First-principles data

With DFT-PBE, we obtain for Ta6C2N [P312] (ε_biax = -0.75% in the (0001) plane) a lattice strain Δd/d_0 of the (0001) planes of 0.601 %.
With revPBE, we obtain for rock salt TiC a second-order elastic constant C44 of 164.1 GPa, a Poisson's ratio ν_H in the Hill approximation of 0.212, a longitudinal wave velocity of the polycrystalline aggregate of 9.929 km/s, a transverse sound velocity v_t of the polycrystalline aggregate of 6.001 km/s and a Debye temperature Θ_D from the average sound velocity of 906.9 K. Experimentally, it has a C44 of 178 GPa (halite, single crystal), a Poisson's ratio of 0.191, a longitudinal speed of sound of 10.12 km/s (ceramic, ultrasonic pulse-echo), a transverse speed of sound of 6.1 km/s (ceramic, 96% dense, pulse-echo ultrasonic) and a Debye temperature of 940 K (from elastic constants).
Calculations on GaIn3N4 [P3m1] with GFN1-xTB (tight binding) yield an atomic volume of 16.1 Å^3/atom.
Calculations on KAlTe2 [I4/mcm] (ε_biax = +2% in the (001) plane) with DFT-PBEsol yield an E_strained − E_unstrained of 3.223 meV/atom and a mean in-plane stress σ_∥ (positive = tensile) of 0.808 GPa.